PBEsol+D3 run on Tl2O2ClI (Pmm2) finished: density of states within about 0.2 eV of the Fermi energy = 0.126 states/eV per atom
PBEsol run on hexagonal LaCuSi (P6_3/mmc, #194), cell parameters taken from LaZnSi finished: density of states within about 0.2 eV of the Fermi energy = 0.781 states/eV per atom
PBEsol run on monoclinic HfSnSe4 (C2/m, #12) finished: density of states within about 0.2 eV of the Fermi energy = 0.263 states/eV per atom
HSE12 run on rhombohedral Hf2In2N (R-3m, #166) finished: density of states within about 0.2 eV of the Fermi energy = 0.279 states/eV per atom